Simulation summary

[r²SCAN] a Si dangling bond (backed by two O and one Si) near the interface of SiO2 on Si(001) (model 2), 0.9 Å into the amorphous SiO2 from interface 1, total charge 0, reaction: Si-H + HF → Si-F + H2 (remark: one path at one site in one model; the reactants have a lower arrangement; not checked against measurements): forward barrier = 1.14 eV, reaction energy (final less initial state) = -1.46 eV
[HISS] •Si≡Si3 defect near the Al2O3/Si(001) interface, 0.9 Å into the Si from interface 1, the upper (001) face of Si against Al2O3, total charge +1, reaction: Si-H + H on an anion → bare Si + H2 (remark: one path at one site in one model; a doubtful saddle; no saddle lies above both ends; the same calculation in HSE06 missed its lab check): forward barrier = 2.19 eV